First-principles data

Crystal & Symmetry & Case & Method & Result \\
\hline
HfRuCoAl & F4̄3m & - & HISS & calculated smallest direct gap 0.841 eV \\
La₂AgP₂O & C2/m & - & hybrid DFT (HSE06) & calculated smallest direct gap 0.661 eV \\
RbSnCl₂I & P2₁/m & - & DFT (r2SCAN) & calculated smallest direct gap 2.380 eV \\
AcGaF6 & R-3m & (11-20) surface, 10.7 Å film & DFT (PBEsol) & calculated smallest direct gap 6.017 eV \\
CaCu₂GeSe₄ & I4̄2m & (100) surface, 15.2-Å-thick slab & WC & calculated smallest direct gap 0.853 eV \\
HgGa₄Sb₄Te & R3m & (112̄0) surface, 8.7-Å-thick slab & hybrid DFT (HSE06) & calculated smallest direct gap 1.510 eV \\
CsVS₂ & C2/c & - & MS1 & calculated smallest direct gap 0.972 eV \\
AsSeCl & C2/m & - & HSE06+D3 & calculated smallest direct gap 1.781 eV; hole mass (harmonic mean over directions) 0.814 m_e \\